With PET-OMat-S (machine-learned potential), we obtain for tetragonal iron palladium arsenide (FePdAs) (No. 129) a volume of 14.2 Å³/atom. Calculations on monoclinic ordered K0.5Rb0.5CdRhCl6 (No. 5) with DFT (r2SCAN) yield a mean distance from the Rh site to its 6 nearest neighbours of 2.353 Å. With PET-OMat-S (machine-learned potential), we obtain for Li2CdGeS3Se (Cm) a shear modulus (Hill average) of 17.57 GPa, a Young's modulus (Hill average) of 45.71 GPa, a Poisson's ratio (Hill average) of 0.301, a longitudinal speed of sound in a polycrystal of 4.231 km/s, a transverse speed of sound in a polycrystal of 2.258 km/s and an elastic Debye temperature of 265.9 K. Calculations on tetragonal intermetallic V3In (No. 123) (at the lattice parameters of Nb3In) with MACE-MPA-0 (machine-learned potential) yield an elastic constant C44 of 23.94 GPa, a Poisson's ratio (Hill average) of -0.016, a longitudinal speed of sound in a polycrystal of 2.599 km/s, a transverse speed of sound in a polycrystal of 1.853 km/s and an elastic Debye temperature of 223.4 K.